DFT results

Calculations on YPdZn2Al [Imm2, #44] with PBEsol+U+SOC yield a near-Fermi-level density of states (DOS, window half-width ≈ 0.2 eV) of 0.500 states/eV per atom. With DFT-HSE06, we obtain for Sc4OSe3 [Cmmm, #65] (fixed Sc4CSe3 cell) (remark: doubtful: the average over energy may be far from the value at the Fermi level itself, and can even change the other way) a near-Fermi-level density of states (DOS, window half-width ≈ 0.2 eV) of 0.254 states/eV per atom. With SCAN, we obtain for CsCl-type RhIn (biaxially strained by +1.6% in the (110) plane) a near-Fermi-level density of states (DOS, window half-width ≈ 0.2 eV) of 0.526 states/eV per atom, an avg. Fermi velocity v_F of 4.332 10⁵ m/s, a ΔE vs. the undeformed cell of 4.421 meV/atom and a direction-averaged in-plane stress σ_ip (positive for tension) of 3.461 GPa. Calculations on CaZnAl4 [F-43m, #216] (fixed CaMgAl4 cell) with DFT-r2SCAN yield a near-Fermi-level density of states (DOS, window half-width ≈ 0.2 eV) of 0.429 states/eV per atom, a Drude ħω_p (rms average over x, y and z) of 6.196 eV and an orientation-averaged ρλ product of 11.64 10⁻¹⁶ Ω m². Calculations on Y2C electride (biaxially strained by +1.6% in the (0001) plane) with DFT (LDA) yield a near-Fermi-level density of states (DOS, window half-width ≈ 0.2 eV) of 0.976 states/eV per atom, an avg. Fermi velocity v_F of 2.197 10⁵ m/s, a ΔE vs. the undeformed cell of 6.720 meV/atom and a direction-averaged in-plane stress σ_ip (positive for tension) of 2.994 GPa. With DFT-HSE06, we obtain for TiAu2 [I4/mmm] (+1.2% biaxial strain in the (100) plane) a near-Fermi-level density of states (DOS, window half-width ≈ 0.2 eV) of 0.306 states/eV per atom, an electron spin polarization in an energy window around E_F of 33.07 %, a largest local magnetic moment (spin contribution) of 0.724 Bohr magnetons, a ΔE vs. the undeformed cell of 0.382 meV/atom and a direction-averaged in-plane stress σ_ip (positive for tension) of 0.647 GPa. With LDA (VWN), we obtain for Co3Si [Pm-3m, #221] (biaxially strained by +1.5% in the (111) plane) a near-Fermi-level density of states (DOS, window half-width ≈ 0.2 eV) of 1.610 states/eV per atom, an avg. Fermi velocity v_F of 1.673 10⁵ m/s, an electron spin polarization in an energy window around E_F of -35.77 % and a largest local magnetic moment (spin contribution) of 0.512 Bohr magnetons. Calculations on InSb [I4/m, #87] with TM yield a near-Fermi-level density of states (DOS, window half-width ≈ 0.2 eV) of 0.492 states/eV per atom.